Computed values

crystal, space group, theory, result
AgCd2AlSe4, I-42m, r2SCAN with spin–orbit coupling, energy separation between the VBM and the split-off band 0.25 eV; valence-band spin splitting Δ_v 37 meV; VB spin-splitting coefficient α 0.32 eV Å; SOC-induced conduction-band spin splitting 0.00 meV
Hf2Zr3N4, P-3m1, r2SCAN, Bader volume averaged over Hf sites 10.9 Å³; Bader volume averaged over Zr sites 15.3 Å³; Bader volume averaged over N sites 12.4 Å³
Al2SnO4F2, Pnma, r2SCAN, ΔE(VB1–VB2) 0.00 eV
PdSb3Se6, P21/m, r2SCAN+rVV10, intraband plasma frequency 1.05 eV; RMS Fermi velocity 2.19 ×10⁵ m/s; electrical resistivity times electron MFP 112 ×10⁻¹⁶ Ω m²; lowest plasma frequency ω_p 0.32 eV; highest plasma frequency ω_p in any direction 1.63 eV; ρ_0λ along the best axis 49.0 ×10⁻¹⁶ Ω m²
V4RuIr5, P4/mmm, r2SCAN, net spin moment 0.00 Bohr magnetons per atom
YAuGeS3, Cmcm, r2SCAN, effective mass of electrons 0.45 m₀
SrSb, P-62m, r2SCAN+rVV10, enthalpy of formation -1.16 eV/atom
ScGe, Pnma, r2SCAN, interband contribution to ε_2 at 3 eV 15; interband contribution to ε_2 at 5 eV 11
La2CoAgGa, P21/m, r2SCAN, Ga-site V_zz -3.40 ×10²¹ V/m²; (V_xx − V_yy)/V_zz at the Ga site 0.98; Ga quadrupolar coupling magnitude 14.1 MHz; position of the highest-frequency peak in the gallium NQR spectrum 8.07 MHz
Y2CuGe3, Pmm2, r2SCAN, Y 4d PDOS at E_F (states/eV/Y atom) 0.70; Cu 3d PDOS at E_F (states/eV/Cu atom) 0.080; Ge 4s PDOS at E_F (states/eV/Ge atom) 0.043; Ge 4p PDOS at E_F (states/eV/Ge atom) 0.15
BaMgIn2Al, I-4m2, r2SCAN, average Bader charge of Ba 1.21 e; average Bader charge of Mg 1.39 e; average Bader charge of In -1.37 e; average Bader charge of Al 0.14 e
K2Fe2O(BO3)2, P321, r2SCAN+U, Weiss temperature θ_W -582 K